Task: estimate the r2SCAN result for zabuyelite (Li2CO3) [C2/c] (partner: Li(110)).
Answer: work of adhesion Wad on Li(110) (r2SCAN) 0.20 J/m2, ratio of work of adhesion to work of cohesion for the interface with Li(110) (DFT-r2SCAN) 0.19 and interfacial energy with Li(110) (r2SCAN) 0.57 J/m2